DFT results

- GeSi3O8 in Cmmm, +3% biaxial strain in the (001) plane, other dimensions held: DFT-PBE hole conductivity effective mass (directional harmonic mean) 1.415 mₑ
- Cd1 Hg5 Te6 in C2, monoclinic: GLLB-SC hole conductivity effective mass (directional harmonic mean) 0.859 mₑ
- Ca1 O4 Sr1 Ti1 in I4mm, tetragonal, biaxially strained by -3% in the (001) plane, cell otherwise fixed: DFT-PBE hole conductivity effective mass (directional harmonic mean) 1.449 mₑ, strain energy 26.21 meV atom⁻¹, mean in-plane normal stress in the tension-positive convention -11.29 GPa
- Ba3 O9 Ti2 Zr1 in Cmm2, orthorhombic, biaxially strained by +1.6% in the (100) plane, cell otherwise fixed: DFT-r2SCAN (remark: doubtful) hole conductivity effective mass (directional harmonic mean) 1.311 mₑ